{"formula": "O_i defect in amorphous In-Ga oxide, cation ratio In:Ga = 1:1", "case": "where the defect of charge 0 is a peroxide species, first O coordinated to Ga at 1.90 Å and In at 2.43 Å, second to In at 2.12 and 2.14 Å", "xc": "HSE06 hybrid DFT", "remark": "a learned potential made the glass; not checked against measurements, and a related check on crystals missed; a single hole may be bound too weakly; one site in one model", "(−1/0) thermodynamic transition level below the conduction band edge [eV]": 0.36, "(−2/−1) thermodynamic transition level below the conduction band edge [eV]": 1.10, "(−1/0) thermodynamic transition level above the valence band edge [eV]": 2.19, "(−2/−1) thermodynamic transition level above the valence band edge [eV]": 1.46}
{"formula": "interstitial O2 molecule in amorphous In-Ga-Zn oxide (In:Ga:Zn = 5:1:3)", "case": "at a void-edge site hosting molecular O2 (S = 1) at q = 0, neither O coordinated to a metal", "xc": "HSE06 hybrid DFT", "remark": "a learned potential made the glass; not checked against measurements, and a related check on crystals missed; one site in one model", "(−2/0) thermodynamic transition level below the conduction band edge [eV]": -0.09, "(−1/0) thermodynamic transition level below the conduction band edge [eV]": 0.11, "(−2/−1) thermodynamic transition level below the conduction band edge [eV]": -0.29}
{"formula": "O_i defect in amorphous In-Zn oxide, cation ratio In:Zn = 1:5", "case": "at a site where it rests at charge 0 as a peroxide ion, with O bonded to In at 2.13 Å, In at 2.44 Å, and O bonded to Zn at 1.97 Å, Zn at 2.07 Å, In at 2.22 Å", "xc": "HSE06 hybrid DFT", "remark": "a learned potential made the glass; not checked against measurements, and a related check on crystals missed; the RPA puts such levels lower in energy; one site in one model", "(−2/0) thermodynamic transition level below the conduction band edge [eV]": 0.98}
{"formula": "substitutional N on the O site in amorphous In-Zn-O (In:Zn = 1:1)", "case": "O site originally coordinated by three In atoms at 2.08, 2.12 and 2.15 Å", "xc": "r2SCAN meta-GGA", "remark": "a learned potential made the glass; not checked against measurements, and a related check on crystals missed; the RPA puts such levels lower in energy; one site in one model; may include the glass's own relaxation; includes a lasting rearrangement of the glass", "(−1/+1) thermodynamic transition level below the conduction band edge [eV]": 0.65}
{"formula": "substitutional Cl on the O site in amorphous In-Zn-O (In:Zn = 2:1)", "case": "at an O site originally bonded to Zn at 1.87 Å, In at 2.04 Å, Zn at 2.05 Å", "xc": "r2SCAN meta-GGA", "remark": "a learned potential made the glass; not checked against measurements; one site in one model; in a larger cell the conduction band may take its electrons", "(−1/+1) thermodynamic transition level below the conduction band edge [eV]": -0.90}
{"formula": "substitutional F on the O site in amorphous Ga-Zn-O (Ga:Zn = 2:1)", "case": "O site, first coordination shell in the undefected structure: 2 Ga (1.81, 1.88 Å) + 1 Zn (1.99 Å)", "xc": "HISS", "remark": "a learned potential made the glass; not checked against measurements; one site in one model", "(−1/+1) thermodynamic transition level below the conduction band edge [eV]": 0.29}
{"formula": "interstitial O in amorphous In-Zn oxide (In:Zn = 5:1)", "case": "at a site where it rests at charge 0 as a peroxide ion, with O bonded to Zn at 1.95 Å, In at 2.36 Å, and O bonded to Zn at 2.12 Å, In at 2.15 Å", "xc": "DD-PBE0", "remark": "a learned potential made the glass; not checked against measurements, and a related check on crystals missed; a single hole may be bound too weakly; one site in one model", "(−1/0) thermodynamic transition level below the conduction band edge [eV]": -0.13, "(−2/−1) thermodynamic transition level below the conduction band edge [eV]": 1.30, "(−1/0) thermodynamic transition level above the valence band edge [eV]": 2.68, "(−2/−1) thermodynamic transition level above the valence band edge [eV]": 1.24}
{"formula": "O_i defect in amorphous In-Ga oxide, cation ratio In:Ga = 1:5", "case": "site optimized at q = 0 to a peroxide unit, with Ga neighbors 1.91 and 2.07 Å from one O and 1.98 and 2.29 Å from the other", "xc": "HSE06 hybrid DFT", "remark": "a learned potential made the glass; not checked against measurements, and a related check on crystals missed; the RPA puts such levels lower in energy; one site in one model", "(−2/0) thermodynamic transition level below the conduction band edge [eV]": 1.13}
{"formula": "interstitial oxygen in low-density amorphous InGaZnO4 (4.75 g/cm³)", "case": "at a site where it rests at charge 0 as a peroxide ion, with O bonded to Ga at 1.84 Å, and O bonded to Zn at 1.90 Å, In at 2.18 Å", "xc": "DD-PBE0", "remark": "a learned potential made the glass; not checked against measurements, and a related check on crystals missed; one site in one model", "(−2/0) thermodynamic transition level below the conduction band edge [eV]": 1.52, "(−2/0) thermodynamic transition level above the valence band edge [eV]": 2.60}
{"formula": "substitutional N on the O site in amorphous In-Ga-O (In:Ga = 3:1)", "case": "O site originally coordinated by three In atoms at 2.14, 2.19 and 2.28 Å", "xc": "HSE06 (relaxed in HSE06)", "remark": "a learned potential made the glass; not checked against measurements, and a related check on crystals missed; the RPA puts such levels lower in energy; one site in one model", "(−1/+1) thermodynamic transition level below the conduction band edge [eV]": 0.29}
{"formula": "V_O in a-In-Ga-Zn-O (In:Ga:Zn = 3:1:1)", "case": "average of all samples", "xc": "HISS", "remark": "a learned potential made the glass; not checked against measurements; some of its traps are shallow in r2SCAN, and may ionise in a larger cell", "CTL (+2/0) depth from the CBM, most stable site at each charge [eV]": -0.16}
{"formula": "h-BN (monolayer, free-standing), defect: Sb_B", "xc": "HSE06 hybrid DFT", "remark": "the conduction band edge is a weakly bound state; a charge is only barely stable; such values missed their lab check", "(−1/0) thermodynamic transition level below the conduction band edge [eV]": 0.09}
{"formula": "V_O defect in amorphous In2O3", "case": "180-atom model no. 3", "xc": "r2SCAN meta-GGA", "remark": "a learned potential made the glass; not checked against measurements; the RPA puts such levels lower in energy", "CTL (+2/0) depth from the CBM, most stable site at each charge [eV]": -0.65}
{"formula": "amorphous indium gallium zinc oxide (In:Ga:Zn = 3:2:1 in atomic ratio) with interstitial oxygen", "case": "at a site where it rests at charge 0 as a peroxide ion, with O bonded to Ga at 1.97 Å, Ga at 2.02 Å, Zn at 2.15 Å, and O bonded to In at 2.18 Å, Zn at 2.24 Å", "xc": "r2SCAN meta-GGA", "remark": "a learned potential made the glass; not checked against measurements, and a related check on crystals missed; the RPA puts such levels lower in energy; one site in one model", "(−2/0) thermodynamic transition level below the conduction band edge [eV]": 0.45}
{"formula": "F on O's site in amorphous In-Ga-Zn oxide (In:Ga:Zn = 1:3:2)", "case": "at an O site originally bonded to Ga at 1.85 Å, In at 2.09 Å, In at 2.09 Å", "xc": "HISS", "remark": "a learned potential made the glass; not checked against measurements; one site in one model", "(−1/+1) thermodynamic transition level below the conduction band edge [eV]": 0.00}
{"formula": "amorphous indium gallium zinc oxide (In:Ga:Zn = 1:1:4 in atomic ratio) with interstitial hydrogen", "case": "156-atom model no. 2", "xc": "r2SCAN meta-GGA", "remark": "a learned potential made the glass; not checked against measurements; the RPA puts such levels lower in energy", "charge transition level ε(+1/-1) below the CBM using the lowest-energy site of each charge state (-1 state restricted to the hydride) [eV]": -1.13}
{"formula": "amorphous indium gallium zinc oxide (In:Ga:Zn = 1:1:2 in atomic ratio) with interstitial hydrogen", "case": "162-atom model no. 7", "xc": "HSE06 hybrid DFT", "remark": "a learned potential made the glass; not checked against measurements; the RPA puts such levels lower in energy; corrected for the glass's own relaxation", "charge transition level ε(+1/-1) below the CBM using the lowest-energy site of each charge state (-1 state restricted to the hydride) [eV]": -0.74, "CTL (+1/-1) depth from the CBM, most stable site at each charge [eV]": -0.52}
{"formula": "interstitial O in amorphous In-Ga-Zn oxide (In:Ga:Zn = 5:1:6)", "case": "at a site where it rests at charge 0 as a peroxide ion, with O bonded to Zn at 2.00 Å, In at 2.18 Å, and O bonded to Zn at 2.05 Å, In at 2.20 Å, In at 2.34 Å", "xc": "DD-PBE0", "remark": "a learned potential made the glass; not checked against measurements, and a related check on crystals missed; one site in one model; includes a lasting rearrangement of the glass", "(−2/0) thermodynamic transition level below the conduction band edge [eV]": 1.23, "(−2/0) thermodynamic transition level above the valence band edge [eV]": 1.74}
{"formula": "V_O in a-In-Ga-Zn-O (In:Ga:Zn = 10:1:1)", "case": "6-site average, local environment of the O site: 4 In", "xc": "HSE06 hybrid DFT", "remark": "a learned potential made the glass; not checked against measurements; the RPA puts such levels lower in energy; leaves out sites that trap nothing; some of its traps are shallow in r2SCAN, and may ionise in a larger cell", "Ec − Et(+2/0), both charges kept at one site [eV]": -0.19}
{"formula": "substitutional N on the O site in amorphous In-Ga-O (In:Ga = 1:2)", "case": "site: O, original first shell: 3 Ga at 1.90/1.90/1.97 Å + 1 In at 2.54 Å", "xc": "DD-PBE0", "remark": "a learned potential made the glass; not checked against measurements, and a related check on crystals missed; one site in one model", "(−1/+1) thermodynamic transition level below the conduction band edge [eV]": 1.92, "(−1/+1) thermodynamic transition level above the valence band edge [eV]": 2.15}
{"formula": "an interstitial O2 molecule in amorphous Ga-Zn oxide (Ga:Zn = 1:5)", "case": "at a site beside a void where it rests at charge 0 as a triplet O2 molecule, with O bonded to Zn at 2.29 Å, and O bonded to Zn at 2.44 Å", "xc": "HISS", "remark": "a learned potential made the glass; not checked against measurements, and a related check on crystals missed; one site in one model", "(−1/0) thermodynamic transition level below the conduction band edge [eV]": 1.29}
{"formula": "O_i defect in amorphous In-Ga oxide, cation ratio In:Ga = 2:1", "case": "site geometry at q = 0: peroxide, O(1)–In 2.26, 2.35 Å, O(2)–Ga 1.93 Å, O(2)–In 2.21, 2.40 Å", "xc": "HSE06 (relaxed in HSE06)", "remark": "a learned potential made the glass; not checked against measurements, and a related check on crystals missed; the RPA puts such levels lower in energy; one site in one model; includes a lasting rearrangement of the glass", "(−2/0) thermodynamic transition level below the conduction band edge [eV]": 1.21}
{"formula": "interstitial O in amorphous In-Ga-Zn oxide (In:Ga:Zn = 4:2:3)", "case": "at a site where it rests at charge 0 as a peroxide ion, with O bonded to In at 2.12 Å, In at 2.20 Å, In at 2.55 Å, and O bonded to Zn at 1.94 Å, In at 2.18 Å, Ga at 2.23 Å", "xc": "HSE06 (relaxed in HSE06)", "remark": "a learned potential made the glass; not checked against measurements, and a related check on crystals missed; one site in one model; includes a lasting rearrangement of the glass", "(−1/0) thermodynamic transition level below the conduction band edge [eV]": 0.41, "(−2/−1) thermodynamic transition level below the conduction band edge [eV]": 1.29, "(−2/0) thermodynamic transition level above the valence band edge [eV]": 1.54, "(−1/0) thermodynamic transition level above the valence band edge [eV]": 1.98, "(−2/−1) thermodynamic transition level above the valence band edge [eV]": 1.10}
{"formula": "substitutional N on the O site in amorphous In-Zn-O (In:Zn = 1:3)", "case": "in place of an O atom that was bonded to two Zn (1.92, 2.15 Å) and two In (2.17, 2.43 Å)", "xc": "HSE06 (relaxed in HSE06)", "remark": "a learned potential made the glass; not checked against measurements, and a related check on crystals missed; the RPA puts such levels lower in energy; one site in one model; includes a lasting rearrangement of the glass", "(−1/+1) thermodynamic transition level below the conduction band edge [eV]": 0.78}